crystal, case, method, result
an isolated pair of neutral He and Ar atoms, "lowest electronic state found, positive if the Ar end is positive", scalar-relativistic r²SCAN, dipole moment μ at an interatomic distance of 0.6 Å 1.49 D; dipole moment μ at an interatomic distance of 0.7 Å 1.14 D; dipole moment μ at an interatomic distance of 0.8 Å 0.65 D; dipole moment μ at an interatomic distance of 0.9 Å -1.49 D; dipole moment μ at an interatomic distance of 1 Å -1.69 D; dipole moment μ at an interatomic distance of 1.1 Å -1.27 D
gaseous InMe(NiPr2), name: (diisopropylamido)(methyl)indium, ωB97M-V without VV10//ωB97X-D3(BJ), dipole moment 0.25 D
gaseous SiHFBr2, name: dibromofluorosilane, ωB97M-V without VV10//ωB97X-D3(BJ), dipole moment 0.98 D; electronic contribution to the mean static polarizability 9.91 Å3
gaseous HfCp2(NEt2)2, -, PBE0-D3(BJ), dipole moment 0.49 D; E(HOMO) -5.27 eV; calculated HOMO-LUMO energy gap 4.96 eV; zero point energy 1175.4 kJ mol⁻¹; S°(298 K) 665 J/(mol K); harmonic wavenumber of the most intense infrared absorption 818 cm-1
gaseous GaH2(OH), -, PBE0-D3(BJ), dipole moment 1.50 D; E(HOMO) -8.58 eV; calculated HOMO-LUMO energy gap 7.33 eV; zero point energy 70.8 kJ mol⁻¹; S°(298 K) 263 J/(mol K); harmonic wavenumber of the most intense infrared absorption 682 cm-1
gaseous InH2(NMe2), -, PBE0-D3(BJ), dipole moment 0.08 D; E(HOMO) -5.96 eV; calculated HOMO-LUMO energy gap 4.72 eV; zero point energy 245.0 kJ mol⁻¹; S°(298 K) 339 J/(mol K); harmonic wavenumber of the most intense infrared absorption 1846 cm-1
gaseous CoH(OSi(OH)(OSiH3)2)Cp(CO), -, ωB97X-D3(BJ), dipole moment 4.97 D
gaseous CI, -, PBE0-D3(BJ), dipole moment 1.75 D; E(HOMO) -6.43 eV; calculated HOMO-LUMO energy gap 2.78 eV; zero point energy 3.9 kJ mol⁻¹; S°(298 K) 239 J/(mol K); harmonic wavenumber of the most intense infrared absorption 652 cm-1